Simulation summary

Formula & System & Functional & Remark & O K-edge peak absorption cross section (single peak) [Mb] \\
\hline
amorphous InGaZnO4 with a low mass density of 5.53 g cm⁻³ & O atom (neighbours Ga at 1.85 Å (which has 4 O), Zn at 1.89 Å (4 O), In at 2.10 Å (5 O)), no defects, quench #3, broadening = 1 eV, energy calibrated to expt. ZnO peak & r²SCAN with a full core hole & not checked against measurements; a learned potential made the glass & 1.05 \\